First-principles data

LAK on r²SCAN geometries predicts that an In atom (bonded to 5 O; to 6 O without the defect; 2.99 Å from the defect) at interstitial H (charge -1; as a hydroxyl; nearest metals Zn at 2.3 Å, In at 2.5 Å, Zn at 2.5 Å, In at 2.7 Å and In at 3.0 Å) in amorphous In-Ga-Zn oxide (In:Ga:Zn = 3:1:1) (remark: such values missed their lab check, which had only other elements; a learned potential made the glass; metals trap two of the electrons, and in HSE06 such forms are almost never as stable as charge +1) has a quadrupole coupling C_Q of ¹¹⁵In of 186 MHz. TASK on r²SCAN geometries gives the P63mc phase of AlN incorporating 1.3×10²¹ In atoms per cm³ in place of 2.78% of its Al atoms (periodic neutral impurities, r2SCAN lattice of the undoped host, spin-orbit coupling neglected) (remark: not checked against measurements) a shift on doping of the lowest level into which the conduction band edge splits of -0.325 eV, a spectral weight of the lowest level into which the conduction band edge splits of 87 %, a shift on doping of the second-lowest level into which the conduction band edge splits of 0.928 eV and a spectral weight of the second-lowest level into which the conduction band edge splits of 12 %. DD-r²SCAN predicts that an interstitial Cu atom next to La on the Hf site (Cu<sub>i</sub>–La<sub>Hf</sub>) in monoclinic HfO<sub>2</sub> (P2<sub>1</sub>/c, monoclinic) (N↑ − N↓ equivalent to 1 μB at q = -1 and 0 μB at q = -2) (remark: one charge is never the lowest (negative U); from an extrapolated curve; such barriers missed their lab check, and real ones can be far lower) has a classical capture barrier from the configuration-coordinate curves (electron capture at charge -1) of 0.01 eV. PBEsol on HSE06 geometries gives Ir on the Al site (IrAl) in α-Al<sub>2</sub>O<sub>3</sub> (charge -3, spin 1/2, about C1 symmetry, nucleus: O with 3 Al at 1.78 to 1.88 Å, 2.55 Å from the atom with the most spin) (remark: this charge is never the stable one) an isotropic ¹⁷O hyperfine coupling a of -16.7 MHz, an axial ¹⁷O hyperfine coupling b (A∥ = a + 2b) of -3.85 MHz, a quadrupole coupling eQVzz/h of ¹⁷O of 2.48 MHz and a net spin on the atom (in its Voronoi cell) of 0.029 electrons. LAK on r²SCAN geometries predicts that an O atom (bonded to 1 In, 1 Ga and 1 Zn; 3.99 Å from the defect) at two interstitial H from a split H2 (charge 0; as one H on metal and a hydroxyl; the metals nearest to either H are Zn at 1.7 Å, Zn at 1.8 Å, Zn at 2.2 Å, In at 2.6 Å and In at 2.8 Å) in amorphous oxide with a metal composition of In:Ga:Zn = 2:1:3 (remark: such values missed their lab check; a learned potential made the glass) has a quadrupole coupling C_Q of ¹⁷O of 4.33 MHz. HSE06 predicts that I on the As site (IAs) in cubic BAs (Δμ<sub>i</sub> = 0 for all elements, relative to the elemental phases) (remark: not checked against measurements) has a formation energy with Fermi level in mid gap of 5.73 eV, a most stable charge with Fermi level in mid gap of 2 e, a formation energy with Fermi level at valence band top (charge +2) of 3.90 eV, a formation energy with Fermi level at valence band top (charge +1) of 4.87 eV and a formation energy with Fermi level at valence band top (charge 0) of 6.36 eV. RPBE on rescaled rev-vdW-DF2 geometries predicts that one Br_Ti substitutional defect at 2.2 Å depth under the TiN(100) surface (remark: the same calculation in rev-vdW-DF2 missed its lab check on pure metals; metastable, as a structure with a displaced host atom lies over 1 eV lower) has a substitution energy (Br taken from gaseous HBr minus ½ H2, Ti returned to solid Ti) of 10.73 eV and a segregation energy (from the like site 4.2 Å deep, negative if this site is favored) of 0.75 eV. LC-ωPBE-D3(BJ)/SMD//B3LYP-D4 predicts that Al–As bond cleavage in Al(OH)<sub>2</sub>(H<sub>2</sub>O)-AsH<sub>2</sub> (a cluster model of AlAs) by HCl in aqueous solution (1 M pre-complexed etchant, +3 explicit H2O, direct reaction, no adduct formed) (remark: this method missed its lab check; the metal has fewer neighbors than in many solids, so may react far more easily than its film; the metal may hold too few waters; ωB97M-V's barriers on metals are below measured ones) has a Gibbs energy barrier at 25 °C (largest rise from the reactants or any minimum reached first, even off the path) of 45.3 kJ/mol and a log10 of the Eyring rate per bond in s⁻¹ (25 °C, 1 mol/L of preassociated etchant) of 4.9. rev-vdW-DF2//r²SCAN+rVV10 gives the reaction Hf(NH2)4* → Hf vacancy + Hf(NH2)4(g) at a top Hf atom (originally bonded to 6 F; already out on the surface, 6.3 Å from its lattice site) on fluorinated m-HfO<sub>2</sub>(-111) with 18.3 F/nm² (on a reconstructed surface, cell area 1.31 nm²) (remark: not checked against measurements; the surface has many rebuilt forms, and lower ones may exist; the surface is metastable, as it has a lower form) a desorption energy of the etch product of 3.45 eV. r²SCAN+rVV10 on r²SCAN geometries predicts that the recoil ejection of Sr from the surface of bare tetragonal SrTiO3(001), SrO-ended (outward normal impulse on the strontium atom, bound to the surface via 8 oxygen neighbors and recessed 0.19 Å from the highest atom, 1.21 nm² simulation cell at 0 K) (remark: not checked against measurements) has a frozen-atom removal energy (to take neutral Sr far away with every atom frozen) of 11.33 eV. r²SCAN on r²SCAN+rVV10 geometries gives reacted ZnMe2 (split into CH3Zn (on Ru) and CH3 (on Ru)) on Ru(0001)-(2×2) with 0.25 ML of O in hcp sites (adsorbed at a surface density of 0.99 × 10¹⁴ per cm²) (remark: other products may be lower) a work function with the adsorbate of 5.14 eV. PBEsol predicts that an ordered alloy with Cd on 1 of 16 Cu sites in Cu (Fm-3m) (neutral Cu15Cd cell of symmetry Im-3m, in tension along [110], other stresses relaxed) has a true tensile stress (at 1% tensile strain) of 1.32 GPa, a true tensile stress (at 2.5% tensile strain) of 2.82 GPa, a true tensile stress (at 5% tensile strain) of 4.31 GPa, a true tensile stress (at 6.2% tensile strain) of 4.59 GPa, a true tensile stress (at 6.8% tensile strain) of 4.63 GPa and a true tensile stress (at 7.5% tensile strain) of 4.58 GPa. G0W0@ωB97X-D3(BJ)//ωB97X-D3(BJ) predicts that gaseous XeF3 (name: xenon trifluoride) (remark: not checked against measurements) has a binding energy of occupied level 1 (counted from the highest, with levels of like energy grouped) of 12.5 eV, a binding energy of occupied level 2 (counted from the highest, with levels of like energy grouped) of 13.1 eV, a binding energy of occupied level 3 (counted from the highest, with levels of like energy grouped) of 13.4 eV, a binding energy of occupied level 4 (counted from the highest, with levels of like energy grouped) of 14.1 eV, a binding energy of occupied level 5 (counted from the highest, with levels of like energy grouped) of 14.6 eV and a binding energy of occupied level 6 (counted from the highest, with levels of like energy grouped) of 15.2 eV. HSE06 on r²SCAN geometries gives a Zn atom (neighbours O at 1.92, 2.06 and 2.19 Å; H at 1.65 Å; nearest metal Ga at 2.68 Å; 1.65 Å from the defect) at an O vacancy with one H 2.8 Å away (charge -1; as H on metal; the missing O was bonded to 2 Ga and 1 Zn; the metals nearest to the vacant site are Ga at 1.5 Å, Zn at 1.9 Å, Ga at 2.1 Å, Zn at 3.3 Å and Ga at 3.4 Å) in amorphous Ga-Zn oxide (Ga:Zn = 1:1) (remark: such values missed their lab check; a learned potential made the glass; metals trap two of the electrons) a quadrupole coupling C_Q of ⁶⁷Zn of 41.5 MHz and a field-gradient asymmetry η of 0.62. optB86b-vdW on r²SCAN geometries predicts that Mg impurity in ZrB<sub>2</sub> (P6/mmm, hexagonal) (element-rich limits at μ<sub>i</sub> = μ<sub>i</sub>(pure element) or where a vacancy formation energy reaches zero, other compounds neglected) (remark: not checked against measurements; may not be converged with the cell's size; this route is in doubt) has an equilibrium activation energy of diffusion as an interstitial, from its most stable site (Zr-rich) of 9.57 eV and an equilibrium activation energy of diffusion as an interstitial, from its most stable site (B-rich) of 12.73 eV. PBEsol + non-self-consistent spin-orbit coupling on rescaled r²SCAN geometries predicts that an isolated [110] nanowire with a diameter of 0.79 nm, made of Al<sub>3</sub>Hf (I4/mmm, tetragonal) (D0_22, 16-atom repeat unit (Al<sub>12</sub>Hf<sub>4</sub>)) (remark: run without spin, though it may be magnetic) has a density of states at the Fermi level (broadened, with the Fermi level inside its gap) of 0.403 states/(eV atom).